DFT results

1. AuBaGe2 (#166): DFT (r2SCAN) density of states within about 0.2 eV of the Fermi energy 0.294 states/eV per atom, mean carrier speed at the Fermi energy 7.007 10⁵ m/s, direction-averaged ωp 4.054 eV, basal-plane Drude plasma energy ħω_p 4.262 eV, free-carrier plasma energy in the c direction 3.601 eV, mean ρ0 × λ over crystal directions 22.19 10⁻¹⁶ Ω m²
2. As2CaLaPt2 (#164): r²SCAN+rVV10 density of states within about 0.2 eV of the Fermi energy 0.284 states/eV per atom
3. B4Rh2Ta (#71), +0.75% uniaxial strain along [001]: DFT (PBEsol) density of states within about 0.2 eV of the Fermi energy 0.219 states/eV per atom, total energy per atom referenced to zero strain 0.732 meV per atom, stress along the uniaxial loading direction (positive for tension) 3.376 GPa
4. Ag2NiPd5 (#10), on the lattice of Pd5PtAg2: DFT (r2SCAN) density of states within about 0.2 eV of the Fermi energy 0.775 states/eV per atom, spin polarization near EF -41.90 %, largest atomic spin magnetic moment 1.288 μ_B
5. CuIn5Zr (#123): mBEEF density of states within about 0.2 eV of the Fermi energy 0.433 states/eV per atom
6. CoO2Pt (#166), +3% biaxial strain in the (10-10) plane, other dimensions held: DFT (r2SCAN) (remark: doubtful: the average over energy may be far from the value at the Fermi level itself, and can even change the other way) density of states within about 0.2 eV of the Fermi energy 0.162 states/eV per atom
7. AlAsIn3N3 (#8): hybrid DFT (HSE06) density of states within about 0.2 eV of the Fermi energy 0.068 states/eV per atom
8. AlCuNbRu (#216): DFT (PBEsol) density of states within about 0.2 eV of the Fermi energy 0.935 states/eV per atom, mean carrier speed at the Fermi energy 2.552 10⁵ m/s, shear modulus (VRH average) 43.97 GPa, E_VRH 123.0 GPa, Poisson's ratio (Voigt–Reuss–Hill average) 0.399
9. YScAl4 (F-43m): SOGGA density of states within about 0.2 eV of the Fermi energy 0.637 states/eV per atom, shear modulus (VRH average) 69.60 GPa, E_VRH 165.8 GPa, elastic stiffness c11 189.6 GPa, elastic stiffness c12 39.52 GPa, elastic stiffness c44 66.21 GPa
10. Cu2RuW (#139): hybrid DFT (HSE06) density of states within about 0.2 eV of the Fermi energy 0.393 states/eV per atom, mean carrier speed at the Fermi energy 6.767 10⁵ m/s
11. Al3BaZn (#107): DFT (PBEsol) density of states within about 0.2 eV of the Fermi energy 0.340 states/eV per atom, shear modulus (VRH average) 41.24 GPa, E_VRH 99.74 GPa, elastic stiffness c11 104.3 GPa, elastic stiffness c12 20.54 GPa, elastic stiffness c13 43.77 GPa
12. Ta3W5 (Cmmm): DFT (PBEsol) density of states within about 0.2 eV of the Fermi energy 0.467 states/eV per atom, shear modulus (VRH average) 112.2 GPa, E_VRH 296.8 GPa, Poisson's ratio (Voigt–Reuss–Hill average) 0.323, longitudinal wave speed cL in a polycrystal 4.796 km/s, transverse wave speed cT in a polycrystalline solid 2.453 km/s
13. HfSi2 (P6222): AM05 density of states within about 0.2 eV of the Fermi energy 0.345 states/eV per atom
14. ReMoS3Te (P3m1): LDA (VWN) density of states within about 0.2 eV of the Fermi energy 0.391 states/eV per atom
15. Al3BaSi (#107), on the lattice of BaGa3Si: DFT (r2SCAN) density of states within about 0.2 eV of the Fermi energy 0.244 states/eV per atom, direction-averaged ωp 4.392 eV, basal-plane Drude plasma energy ħω_p 5.109 eV, free-carrier plasma energy in the c direction 2.384 eV, mean ρ0 × λ over crystal directions 21.98 10⁻¹⁶ Ω m², ρ0λ within the basal plane 17.05 10⁻¹⁶ Ω m²
16. In6Ir (#123): TM (remark: doubtful) density of states within about 0.2 eV of the Fermi energy 0.467 states/eV per atom
17. Mo2TaW (#12): hybrid DFT (HSE06) density of states within about 0.2 eV of the Fermi energy 0.300 states/eV per atom, mean carrier speed at the Fermi energy 8.874 10⁵ m/s
18. GaHfIr2 (#139), -2.4% biaxial strain in the (001) plane: vdW-DF-cx density of states within about 0.2 eV of the Fermi energy 0.302 states/eV per atom, mean carrier speed at the Fermi energy 7.718 10⁵ m/s, total energy per atom referenced to zero strain 18.20 meV per atom, average in-plane stress (σxx + σyy)/2 (tensile > 0) -7.268 GPa
19. AgCu2 (#227), on the lattice of Cu2In: rMS-RPBEl density of states within about 0.2 eV of the Fermi energy 0.334 states/eV per atom
20. CdMgPtSb (#216): hybrid DFT (HSE06) density of states within about 0.2 eV of the Fermi energy 0.498 states/eV per atom, mean carrier speed at the Fermi energy 7.803 10⁵ m/s
21. BaMg (#123): BLYP density of states within about 0.2 eV of the Fermi energy 0.786 states/eV per atom, mean carrier speed at the Fermi energy 5.553 10⁵ m/s, direction-averaged ωp 3.960 eV, mean ρ0 × λ over crystal directions 18.78 10⁻¹⁶ Ω m²
22. BaCaMg (#107), +2% biaxial strain in the (110) plane, other dimensions held: DFT (PBEsol) density of states within about 0.2 eV of the Fermi energy 1.084 states/eV per atom, mean carrier speed at the Fermi energy 3.201 10⁵ m/s, total energy per atom referenced to zero strain 4.308 meV per atom, average in-plane stress (σxx + σyy)/2 (tensile > 0) 0.803 GPa
23. Ag2CaP (#8): DFT (PBEsol) density of states within about 0.2 eV of the Fermi energy 0.436 states/eV per atom, mean carrier speed at the Fermi energy 4.380 10⁵ m/s
24. BaZnGaSn2 (I-4m2): optB88-vdW density of states within about 0.2 eV of the Fermi energy 0.228 states/eV per atom
25. AgAl2BaGe (#107): MS2 density of states within about 0.2 eV of the Fermi energy 0.255 states/eV per atom
26. antiperovskite tetramanganese nitride, +1.5% uniaxial strain along [001], other dimensions held: DFT (PBEsol) (remark: doubtful) density of states within about 0.2 eV of the Fermi energy 0.910 states/eV per atom, spin polarization near EF 62.53 %, largest atomic spin magnetic moment 3.103 μ_B, total energy per atom referenced to zero strain 2.224 meV per atom, stress along the uniaxial loading direction (positive for tension) 5.518 GPa; vs lab value: unstrained Mn4N (perovskite type, Pm-3m): ordered moment 3.85 μB (for Mn, Mn(e) site, antiparallel to Mn(f))
27. Al3InN3Sb (#156): DFT-LDA density of states within about 0.2 eV of the Fermi energy 0.181 states/eV per atom
28. AuErY2Zn2 (#164): DFT (r2SCAN) density of states within about 0.2 eV of the Fermi energy 0.974 states/eV per atom, spin polarization near EF -37.33 %, largest atomic spin magnetic moment 2.762 μ_B
29. Ru2Al3 (I4/mmm), -4.5% biaxial strain in the (110) plane: DFT (PBEsol) density of states within about 0.2 eV of the Fermi energy 0.250 states/eV per atom, total energy per atom referenced to zero strain 78.27 meV per atom, average in-plane stress (σxx + σyy)/2 (tensile > 0) -23.04 GPa
30. Ag2InLu (#225): r²SCAN-L density of states within about 0.2 eV of the Fermi energy 0.347 states/eV per atom, mean carrier speed at the Fermi energy 7.688 10⁵ m/s
31. hexagonal FeTe (P63/mmc): r²SCAN-L density of states within about 0.2 eV of the Fermi energy 1.035 states/eV per atom, mean carrier speed at the Fermi energy 2.869 10⁵ m/s, spin polarization near EF -42.58 %, largest atomic spin magnetic moment 2.360 μ_B; vs lab value: FeTe (P4/nmm): ordered moment 2 μB (for Fe, approximate, slightly off-stoichiometric)
32. Ge3LaRh (#107): mBEEF density of states within about 0.2 eV of the Fermi energy 0.305 states/eV per atom